PBE0-1/3 predicts that orthorhombic CsNa2O6RbTi2 in Amm2, orthorhombic (uniaxially strained by +2.4% along [100]) has a computed Eg^dir of 6.981 eV.
r2SCAN+D4 gives Ga3Al2N2As3 in R3m (remark: doubtful: it includes the strain energy of another functional's geometry) a heat of formation of -0.31 eV atom⁻¹.
BEEF-vdW predicts that orthorhombic Ag7Co in Fmmm, orthorhombic has a heat of formation of 0.17 eV atom⁻¹.
r2SCAN gives tetragonal Ge4Hf3TiZr4 in I-42m, tetragonal a mean atomic volume of 19.5 Å³ per atom.
SevenNet-0 (machine-learned potential) gives trigonal CN4TaV4 in P3m1, trigonal a modulus of rigidity (Hill average) of 99.98 GPa, a Young's modulus (Voigt–Reuss–Hill average) of 270.5 GPa, a C11 of 462.6 GPa, a C12 of 255.5 GPa, a C13 of 162.9 GPa and a C33 of 681.3 GPa.
PBEsol predicts that trigonal AlBaO8Sb2 in P-3m1, trigonal has a heat of formation of -1.69 eV atom⁻¹.
MS-PBEl predicts that cubic Te (tellurium) in Pm-3m, cubic has a computed band-gap energy of 0.00 eV. Measurements on Te (helical chains) find a band gap of 0.33 eV.
PET-MAD-S 1.6 (machine-learned potential) gives trigonal Cd2Pb4Se5Te in P-3m1, trigonal a softest optical mode frequency at q = 0 (negative if unstable) of 24.35 1/cm.
HSE06 gives cubic Au4Ga3Hf4In in P-43m, cubic (at p = 3 GPa) a computed Eg^dir of 0.769 eV.
r2SCAN gives cubic AgCd2Sc in Fm-3m, cubic (ε_biax = +1.6% in the (111) plane) (remark: without LO-TO splitting) a highest phonon wavenumber at q = 0 (without LO–TO splitting) of 208 1/cm.
PBEsol gives trigonal MgS4Sn5Te2 in P3m1, trigonal (fixed Cd5MgS4Te2 cell) a mean nearest-neighbour distance of 2.658 angstrom and an average of the 4 shortest interatomic distances from the Sn site of 2.783 angstrom.
HSE06 predicts that cubic Ba2O6SrW in Fm-3m, cubic has a computed band-gap energy of 4.28 eV.
SCAN gives tetragonal PSiTe2Ti2 in P-4m2, tetragonal (fixed Hf2SiPTe2 cell) a N(E) within ~0.2 eV of EF of 0.315 states/eV per atom.
HISS gives tetragonal CuRh3 in I4/mmm, tetragonal (fixed IrRh3 cell) a computed band-gap energy of 0.00 eV.
PBEsol predicts that cubic AlCuRh2 in Fm-3m, cubic has a heat of formation of -0.52 eV atom⁻¹.
PBEsol predicts that tetragonal Ag3Mg2Nb in P4/mmm, tetragonal (fixed Mg2NbPd3 cell) (remark: doubtful) has a λe-ph of 0.315.